| Crystal | Symmetry | Method | max. polar LO freq. [cm^-1] |
|---|---|---|---|
| shannonite (Pb2O(CO3)) | - | r2SCAN | 1503 |
| ZrSnO4 | Cmmm | r2SCAN | 751 |